Calculated properties

Calculations on a Ga atom (bonded to 5 O; 3.07 Å from the defect) at interstitial H (charge +1; as a hydroxyl; nearest metals Ga at 2.4 Å, In at 2.6 Å, In at 2.8 Å, Zn at 2.9 Å and Ga at 3.1 Å) in a-InGaZnO4 (cooling rate 270 K/ps) with LAK on r²SCAN geometries (remark: such values missed their lab check; a learned potential made the glass) yield a ⁷¹Ga C_Q of -16.4 MHz.